At the DFT (PBEsol) level, Ga on the Si site (site 1 of 5) in PbSi5C6 (#156) (1 out of 15) (remark: doubtful) shows a mean distance between the dopant and its 4 nearest neighbours of 2.062 Å.
At the DFT (PBE) level, Si on the N site (site 4 of 4) in Hf3Zr3N4O6 (#8) (1 out of 8) (remark: doubtful: a label or description may not fit the structure that was computed) shows a mean distance between the dopant and its 4 nearest neighbours of 2.531 Å.
At the r2SCAN meta-GGA level, Ge on the Sb site in chalcopyrite ZnSnSb2 (1 out of 16) shows a mean distance between the dopant and its 4 nearest neighbours of 2.557 Å and an atomic volume change ΔΩ/Ω_0 of -1.509 %.
At the DFT (PBEsol) level, Ga on the Ge site in briartite (Cu2FeGeS4) (1 out of 4) (remark: doubtful) shows a mean distance between the dopant and its 4 nearest neighbours of 2.310 Å.
According to DFT (PBEsol), Te on the Sb site in Ir2SbAsS2 (#4) (1 out of 4) (remark: doubtful) has a mean distance between the dopant and its 4 nearest neighbours of 2.541 Å.
At the DFT (PBEsol) level, Ga on the Si site (site 1 of 4) in SnSi4C5 (#156) (1 out of 16) (remark: doubtful) shows a mean distance between the dopant and its 4 nearest neighbours of 2.016 Å.
According to DFT (PBE), Sb on the Cd site (site 5 of 5) in Cd5HgZn2Se8 (#156) (20% Sb substitution) has a mean distance between the dopant and its 4 nearest neighbours of 2.944 Å and an atomic volume change ΔΩ/Ω_0 of 0.772 %.
At the r2SCAN meta-GGA level, Hg substituting for B in cristobalite-type BPO4 (I-4) (1 in 8) shows a mean distance between the dopant and its 4 nearest neighbours of 2.109 Å and an atomic volume change ΔΩ/Ω_0 of 5.094 %.
According to DFT (PBE), Co on the Si site (site 4 of 7) in SnSi7 (#160) (+1% equibiaxial strain parallel to (0001), Co doping level 14.3%) has a mean distance between the dopant and its 4 nearest neighbours of 2.373 Å and an atomic volume change ΔΩ/Ω_0 of -11.79 %.
At the DFT (PBE) level, F on the O site in cuprite Cu2O (25% F substitution) shows a mean distance between the dopant and its 4 nearest neighbours of 2.245 Å and an atomic volume change ΔΩ/Ω_0 of -2.905 %.
At the DFT (PBE) level, Ta substituting for Zr (site 2 of 2) in HfZr3O8 (Pmm2) (1 in 6) (remark: doubtful) shows a mean distance between the dopant and its 4 nearest neighbours of 1.996 Å.
According to DFT (PBE), Ag on the Si site in TiSiO4 (#82) (1 out of 4) has a mean distance between the dopant and its 4 nearest neighbours of 1.975 Å and an atomic volume change ΔΩ/Ω_0 of -5.776 %.
According to DFT (PBEsol), Ga on the Si site (next to 4 Si) in SiGe (#164) (-1.2% (0001) epitaxial strain, dopant fraction 1/16) (remark: doubtful) has a mean distance between the dopant and its 4 nearest neighbours of 2.393 Å.
According to DFT (PBEsol), Bi on the Sc site in ScTaH2 (#47) (12.5% Bi-doped, -0.75% (001) epitaxial strain ({001} in tetragonal indexing)) has a mean distance between the dopant and its 4 nearest neighbours of 2.861 Å and an atomic volume change ΔΩ/Ω_0 of 1.201 %.
According to DFT (PBEsol), In on the Hf site in GeHfO4 (#216) (1 out of 4) has a mean distance between the dopant and its 4 nearest neighbours of 2.040 Å and an atomic volume change ΔΩ/Ω_0 of -7.351 %.
At the DFT (PBE) level, Au on the Cd site in wurtzite CdS (#186) (-0.8% (0001) epitaxial strain, dopant fraction 1/18) (remark: doubtful) shows a mean distance between the dopant and its 4 nearest neighbours of 2.503 Å.